First-principles data

formula  system  method  remark  result
bare Ru(0001)  reaction NiCp2 → C10H9Ni* + H* (by C-H scission; NiCp2 = bis(cyclopentadienyl)nickel) at a full inhibitor layer of (dimethylamino)trimethylsilane (bound by SiMe3(NMe2) → SiC5H14N* + ½ H2; 1.9 per nm²), less one molecule per cell,, 1.57 nm² cell, gas at 10 Pa  transition-state theory on r2SCAN+rVV10  not checked against measurements; a higher saddle may lie on the way; with estimated vibrations  log10 of the net rate per site in s⁻¹, ignoring competing reactions (150 °C) -1.6; log10 of the net rate per site in s⁻¹, ignoring competing reactions (250 °C) 1.2; log10 of the net rate per site in s⁻¹, ignoring competing reactions (350 °C) 3.1
amorphous HfO₂ with 6.7 OH per nm², carrying the product of O-H* + WF₆ → O-WF₅* + HF  reaction WF5* + H2 → WHF4* + HF, A = 1.19 nm² per cell  r2SCAN+rVV10  not checked against measurements; one patch of a glass that a learned potential made; the precursor's own reaction is doubtful  activation barrier (from the adsorbed state) 1.63 eV; transition-state energy (relative to the separated reactants) 1.49 eV; reaction energy (from the separated reactants to the adsorbed products) 0.32 eV; reaction energy (from the separated reactants to the separated products) 0.79 eV; desorption energy of the gaseous product 0.46 eV
amorphous SiO₂ with 4.1 OH/nm²  reaction [C2F3O2]* + HfCp(NMe2)3 → NMe2* + [C2F3O2]Hf(C5H5)(NMe2)2 (HfCp(NMe2)3 = (cyclopentadienyl)tris(dimethylamido)hafnium) at a full inhibitor layer of CF3COOH (bound by CF3COOH + OH* → C2O2F3* + H2O; 3.4 per nm²), less one molecule per cell,, 1.45 nm² periodic slab, gas held at 10 Pa  transition-state theory on rev-vdW-DF2//r2SCAN+rVV10  not checked against measurements; one patch of a glass that a learned potential made; the slab has a lower form; with estimated vibrations  log10 of the net rate per site in s⁻¹, ignoring competing reactions (150 °C) -16.1; log10 of the net rate per site in s⁻¹, ignoring competing reactions (250 °C) -13.7; log10 of the net rate per site in s⁻¹, ignoring competing reactions (350 °C) -12.1
bare TiN(100)  reaction [C6H6N]* + W(CO)6 → [C6H6N]W(CO)5* + CO at a full inhibitor layer of aniline (bound by aniline → C6H6N* + ½ H2; 4.5 per nm²), 1.78 nm² cell, gas at 10 Pa  transition-state theory on optB88-vdW//r2SCAN+rVV10  not checked against measurements; from a constrained structure, not a true saddle; its electronic state is in doubt; the final products' energy is unknown; with estimated vibrations  log10 of the net rate per site in s⁻¹, ignoring competing reactions (150 °C) -63.1; log10 of the net rate per site in s⁻¹, ignoring competing reactions (250 °C) -51.4; log10 of the net rate per site in s⁻¹, ignoring competing reactions (350 °C) -43.5
clean Cu(111)  reaction [C4H9S]* + Hf(MeCp)2Me2 → Me* + [C4H9S]Hf(MeCp)2Me (Hf(MeCp)2Me2 = dimethylbis(methylcyclopentadienyl)hafnium) at a full inhibitor layer of butanethiol (bound by BuSH → C4H9S* + ½ H2; 6.1 per nm²), 1.48 nm² periodic slab, gas held at 10 Pa  transition-state theory on r2SCAN+rVV10  not checked against measurements; a structure isn't fully relaxed; a surface atom is drawn up, over an unknown barrier; an inhibitor lifts off the surface, over an unknown barrier; from a constrained structure, not a true saddle; its electronic state is in doubt; the final products' energy is unknown; with estimated vibrations  log10 of the net rate per site in s⁻¹, ignoring competing reactions (150 °C) -48.5; log10 of the net rate per site in s⁻¹, ignoring competing reactions (250 °C) -39.7; log10 of the net rate per site in s⁻¹, ignoring competing reactions (350 °C) -33.6
bare W(110)  HfCl4 adsorbed on a full inhibitor layer of benzenethiol (bound by PhSH → C6H5S* + ½ H2; 2.0 per nm²), 1.48 nm² cell  transition-state theory on optB88-vdW//r2SCAN+rVV10  not checked against measurements; with estimated vibrations  Arrhenius activation energy of molecular desorption (250 °C) 0.72 eV; log10 of the rate constant of molecular desorption in s⁻¹ (150 °C) 9.8; log10 of the rate constant of molecular desorption in s⁻¹ (250 °C) 11.4; log10 of the rate constant of molecular desorption in s⁻¹ (350 °C) 12.5
amorphous Al2O3 with 7.2 OH per nm²  bis(acetylacetonato)dioxomolybdenum adsorbed on a full inhibitor layer of bis(dimethylamino)dimethylsilane (bound by SiMe2(NMe2)2 + H* → SiC4H12N* + C2H7N; 1.8 per nm²), 1.11 nm² cell  optB88-vdW//r2SCAN+rVV10  not checked against measurements; crowded by its periodic images; one patch of a glass that a learned potential made; the slab has a lower form  molecular adsorption energy (negative if bound) -1.03 eV